Simulation summary

r²SCAN+rVV10 predicts that tetragonal WOBr4 (tungsten(VI) oxytetrabromide) (I4, #79) has a splitting of the top two valence bands of 0.00 eV.
r²SCAN+rVV10 predicts that RbTlAg2Cl4 (I222) has a splitting of the top two valence bands of 0.64 eV.